First-principles data

1. bare Ru(0001), reaction Ru(C6H6)(chd) → C12H13Ru* + H* (by C-H scission; Ru(C6H6)(chd) = (benzene)(1,3-cyclohexadiene)ruthenium) at a full inhibitor layer of (dimethylamino)trimethylsilane (bound by SiMe3(NMe2) → SiC5H14N* + ½ H2; 1.9 per nm²), less one molecule per cell,, 1.57 nm² cell: optB88-vdW//r2SCAN+rVV10 (remark: not checked against measurements) E(adsorbed products) − E(separated reactants) -2.03 eV
2. elementary step cyclo[C(CCH)CHCHCHCH]* → cyclo[C(C)CHCHCHCH]* + CH* over Mo(110): r2SCAN+rVV10//rev-vdW-DF2 (remark: not checked against measurements) ΔE_rxn (species adsorbed separately) -0.12 eV
3. α-cristobalite SiO₂(101) with 4.9 single Si-OH groups per nm², reaction O-H* + WCl5 → O-WCl4* + HCl (first ligand exchange), 1.63 nm² surface cell: RPBE//r2SCAN+rVV10 (remark: not checked against measurements) energy change on going from the separated reactants to the separated products -0.04 eV, reaction energy ΔE, separated reactants → adsorbed products (before desorption) 0.20 eV, desorption energy E_des (gaseous product) -0.24 eV